Calculations on Ru(CO)$_5$ adsorbate on RuAl(100), Al-terminated with r2SCAN+rVV10//rev-vdW-DF2 (remark: the same calculation in rev-vdW-DF2 missed its lab check on binding energies) yield a free energy of adsorption with harmonic vibrational contributions at 200 °C and 10 Pa of -0.78 eV, a free energy of adsorption with harmonic vibrational contributions at 300 °C and 10 Pa of -0.46 eV and a free energy of adsorption with harmonic vibrational contributions at 400 °C and 10 Pa of -0.14 eV. With optB88-vdW//rev-vdW-DF2, we obtain for Ti(N(CH3)2)3Cp adsorbed on Si-terminated C54-TiSi2(111) (remark: the same calculation in rev-vdW-DF2 missed its lab check on binding energies) a free energy of adsorption with harmonic vibrational contributions at 200 °C and 10 Pa of 0.29 eV, a free energy of adsorption with harmonic vibrational contributions at 300 °C and 10 Pa of 0.61 eV and a free energy of adsorption with harmonic vibrational contributions at 400 °C and 10 Pa of 0.94 eV. With r2SCAN+rVV10//rev-vdW-DF2, we obtain for cyclo[C(CH2)CHCHCHCH] adsorbed on Sc/Si-terminated ScSi(010) (axes c < a < b) (remark: the same calculation in rev-vdW-DF2 missed its lab check on binding energies) a free energy of adsorption with harmonic vibrational contributions at 200 °C and 10 Pa of -2.04 eV, a free energy of adsorption with harmonic vibrational contributions at 300 °C and 10 Pa of -1.77 eV and a free energy of adsorption with harmonic vibrational contributions at 400 °C and 10 Pa of -1.50 eV. With r2SCAN+rVV10//rev-vdW-DF2, we obtain for AlCl on Mo(111) (remark: the same calculation in rev-vdW-DF2 missed its lab check on binding energies; some starts fell apart, so it may be short-lived) a free energy of adsorption with harmonic vibrational contributions at 200 °C and 10 Pa of -2.93 eV, a free energy of adsorption with harmonic vibrational contributions at 300 °C and 10 Pa of -2.69 eV and a free energy of adsorption with harmonic vibrational contributions at 400 °C and 10 Pa of -2.45 eV. With r2SCAN+rVV10//rev-vdW-DF2, we obtain for HI(ads) on IrSi(011) (b < a < c setting) with outermost Si layer (remark: the same calculation in rev-vdW-DF2 missed its lab check on binding energies; some starts fell apart, so it may be short-lived) a free energy of adsorption with harmonic vibrational contributions at 200 °C and 10 Pa of 0.58 eV, a free energy of adsorption with harmonic vibrational contributions at 300 °C and 10 Pa of 0.80 eV and a free energy of adsorption with harmonic vibrational contributions at 400 °C and 10 Pa of 1.01 eV. Calculations on SiF$_3$CH$_3$ adsorption on Ru/Si-terminated CsCl-type RuSi(110) with r2SCAN+rVV10//rev-vdW-DF2 (remark: the same calculation in rev-vdW-DF2 missed its lab check on binding energies) yield a free energy of adsorption with harmonic vibrational contributions at 200 °C and 10 Pa of 0.78 eV, a free energy of adsorption with harmonic vibrational contributions at 300 °C and 10 Pa of 1.00 eV and a free energy of adsorption with harmonic vibrational contributions at 400 °C and 10 Pa of 1.22 eV. With RPBE//rev-vdW-DF2, we obtain for AlCp adsorbed on Al/Sc-terminated Al3Sc(111) (remark: the same calculation in rev-vdW-DF2 missed its lab check on binding energies) a free energy of adsorption with harmonic vibrational contributions at 200 °C and 10 Pa of -0.04 eV, a free energy of adsorption with harmonic vibrational contributions at 300 °C and 10 Pa of 0.19 eV and a free energy of adsorption with harmonic vibrational contributions at 400 °C and 10 Pa of 0.42 eV. With rev-vdW-DF2, we obtain for EtCpH adsorbed on Al/Co-terminated CoAl(110) (EtCpH: 1-ethylcyclopentadiene) (remark: this method missed its lab check on binding energies) a free energy of adsorption with harmonic vibrational contributions at 200 °C and 10 Pa of -0.54 eV, a free energy of adsorption with harmonic vibrational contributions at 300 °C and 10 Pa of -0.24 eV and a free energy of adsorption with harmonic vibrational contributions at 400 °C and 10 Pa of 0.07 eV. Calculations on SiH$_3$N(CH$_3$)$_2$ adsorbate on CoSi$_2$(111), Si-terminated with optB88-vdW//rev-vdW-DF2 (remark: the same calculation in rev-vdW-DF2 missed its lab check on binding energies) yield a free energy of adsorption with harmonic vibrational contributions at 200 °C and 10 Pa of 0.38 eV, a free energy of adsorption with harmonic vibrational contributions at 300 °C and 10 Pa of 0.66 eV and a free energy of adsorption with harmonic vibrational contributions at 400 °C and 10 Pa of 0.94 eV. Calculations on CH3CH2NHCH3 adsorbed on Ni-terminated δ-Ni2Si(100) (axes b < a < c) with RPBE//rev-vdW-DF2 (remark: the same calculation in rev-vdW-DF2 missed its lab check on binding energies) yield a free energy of adsorption with harmonic vibrational contributions at 200 °C and 10 Pa of 0.70 eV, a free energy of adsorption with harmonic vibrational contributions at 300 °C and 10 Pa of 0.96 eV and a free energy of adsorption with harmonic vibrational contributions at 400 °C and 10 Pa of 1.22 eV. Calculations on SiI$_2$(ads) on PtSi(011) (b < a < c setting) with outermost Si layer with RPBE//rev-vdW-DF2 (remark: the same calculation in rev-vdW-DF2 missed its lab check on binding energies) yield a free energy of adsorption with harmonic vibrational contributions at 200 °C and 10 Pa of 0.01 eV, a free energy of adsorption with harmonic vibrational contributions at 300 °C and 10 Pa of 0.28 eV and a free energy of adsorption with harmonic vibrational contributions at 400 °C and 10 Pa of 0.55 eV. Calculations on CH$_2$NH on W(110) with rev-vdW-DF2 (remark: this method missed its lab check on binding energies) yield a free energy of adsorption with harmonic vibrational contributions at 200 °C and 10 Pa of -1.52 eV, a free energy of adsorption with harmonic vibrational contributions at 300 °C and 10 Pa of -1.25 eV and a free energy of adsorption with harmonic vibrational contributions at 400 °C and 10 Pa of -0.98 eV. Calculations on SiCl2 adsorbed on Si-terminated tetragonal WSi2(112) with optB88-vdW//rev-vdW-DF2 (remark: the same calculation in rev-vdW-DF2 missed its lab check on binding energies) yield a free energy of adsorption with harmonic vibrational contributions at 200 °C and 10 Pa of -0.84 eV, a free energy of adsorption with harmonic vibrational contributions at 300 °C and 10 Pa of -0.58 eV and a free energy of adsorption with harmonic vibrational contributions at 400 °C and 10 Pa of -0.32 eV. Calculations on HF adsorbate on Al$_3$Ta(110), Al-terminated with rev-vdW-DF2 (remark: this method missed its lab check on binding energies) yield a free energy of adsorption with harmonic vibrational contributions at 200 °C and 10 Pa of 0.62 eV, a free energy of adsorption with harmonic vibrational contributions at 300 °C and 10 Pa of 0.80 eV and a free energy of adsorption with harmonic vibrational contributions at 400 °C and 10 Pa of 0.98 eV. Calculations on CH3Cl adsorbed on Rh(111) with rev-vdW-DF2 (remark: this method missed its lab check on binding energies) yield a free energy of adsorption with harmonic vibrational contributions at 200 °C and 10 Pa of 0.49 eV, a free energy of adsorption with harmonic vibrational contributions at 300 °C and 10 Pa of 0.71 eV and a free energy of adsorption with harmonic vibrational contributions at 400 °C and 10 Pa of 0.92 eV. Calculations on MoO$_2$Cl$_2$ adsorbed on Si-terminated t-MoSi$_2$(112) with optB88-vdW//rev-vdW-DF2 (remark: the same calculation in rev-vdW-DF2 missed its lab check on binding energies; some starts fell apart, so it may be short-lived) yield a free energy of adsorption with harmonic vibrational contributions at 200 °C and 10 Pa of -1.59 eV, a free energy of adsorption with harmonic vibrational contributions at 300 °C and 10 Pa of -1.31 eV and a free energy of adsorption with harmonic vibrational contributions at 400 °C and 10 Pa of -1.02 eV. Calculations on SiH$_2$Cl$_2$ on Cu(111) with rev-vdW-DF2 (remark: this method missed its lab check on binding energies) yield a free energy of adsorption with harmonic vibrational contributions at 200 °C and 10 Pa of 0.73 eV, a free energy of adsorption with harmonic vibrational contributions at 300 °C and 10 Pa of 0.98 eV and a free energy of adsorption with harmonic vibrational contributions at 400 °C and 10 Pa of 1.23 eV. With rev-vdW-DF2, we obtain for Al(CH$_3$)$_2$Br adsorbed on an aluminum-terminated γ-TiAl(110) slab (remark: this method missed its lab check on binding energies) a free energy of adsorption with harmonic vibrational contributions at 200 °C and 10 Pa of 0.04 eV, a free energy of adsorption with harmonic vibrational contributions at 300 °C and 10 Pa of 0.32 eV and a free energy of adsorption with harmonic vibrational contributions at 400 °C and 10 Pa of 0.59 eV. Calculations on CH3CH2CH3 adsorbed on Al/Ni-terminated NiAl(110) with r2SCAN+rVV10//rev-vdW-DF2 (remark: the same calculation in rev-vdW-DF2 missed its lab check on binding energies) yield a free energy of adsorption with harmonic vibrational contributions at 200 °C and 10 Pa of 0.76 eV, a free energy of adsorption with harmonic vibrational contributions at 300 °C and 10 Pa of 0.97 eV and a free energy of adsorption with harmonic vibrational contributions at 400 °C and 10 Pa of 1.18 eV. Calculations on CH3CH(CH3)NCCH2 adsorbed on Si-terminated NiSi2(111) with rev-vdW-DF2 (remark: this method missed its lab check on binding energies) yield a free energy of adsorption with harmonic vibrational contributions at 200 °C and 10 Pa of -0.72 eV, a free energy of adsorption with harmonic vibrational contributions at 300 °C and 10 Pa of -0.41 eV and a free energy of adsorption with harmonic vibrational contributions at 400 °C and 10 Pa of -0.11 eV. With optB88-vdW//rev-vdW-DF2, we obtain for Ru(tmm)(CO)3 adsorbed on Ru(10-15) (tmm: trimethylenemethane) (remark: the same calculation in rev-vdW-DF2 missed its lab check on binding energies) a free energy of adsorption with harmonic vibrational contributions at 200 °C and 10 Pa of -3.20 eV, a free energy of adsorption with harmonic vibrational contributions at 300 °C and 10 Pa of -2.90 eV and a free energy of adsorption with harmonic vibrational contributions at 400 °C and 10 Pa of -2.60 eV. Calculations on (CH$_3$)$_3$CNH$_2$ on N/Ti-terminated TiN(100) with rev-vdW-DF2 (remark: this method missed its lab check on binding energies) yield a free energy of adsorption with harmonic vibrational contributions at 200 °C and 10 Pa of 0.25 eV, a free energy of adsorption with harmonic vibrational contributions at 300 °C and 10 Pa of 0.51 eV and a free energy of adsorption with harmonic vibrational contributions at 400 °C and 10 Pa of 0.76 eV. With r2SCAN+rVV10//rev-vdW-DF2, we obtain for SiF$_3$N(CH$_3$)$_2$ on Co/Si-terminated CoSi(100) (remark: the same calculation in rev-vdW-DF2 missed its lab check on binding energies; the slab's lower magnetic state isn't used) a free energy of adsorption with harmonic vibrational contributions at 200 °C and 10 Pa of 0.34 eV, a free energy of adsorption with harmonic vibrational contributions at 300 °C and 10 Pa of 0.62 eV and a free energy of adsorption with harmonic vibrational contributions at 400 °C and 10 Pa of 0.90 eV. With rev-vdW-DF2, we obtain for Al(CH$_3$CH(CH$_2$)CH$_3$)2(acac) on Al/Rh-terminated RhAl(110) (acac: acetylacetonate) (remark: this method missed its lab check on binding energies) a free energy of adsorption with harmonic vibrational contributions at 200 °C and 10 Pa of -0.14 eV, a free energy of adsorption with harmonic vibrational contributions at 300 °C and 10 Pa of 0.22 eV and a free energy of adsorption with harmonic vibrational contributions at 400 °C and 10 Pa of 0.58 eV.